DFT results

non-crystalline In-Ga oxide of metal composition In:Ga = 1:5, Ga atom (neighbours O at 1.81, 1.83, 1.86 and 1.88 Å; nearest metal Ga at 2.82 Å), defect-free, melt-quenched sample 7 / r2SCAN (remark: not checked against measurements; a learned potential made the glass) / initial-state Ga 1s core-level binding energy shift relative to the Ga average in the defect-free film 0.09 eV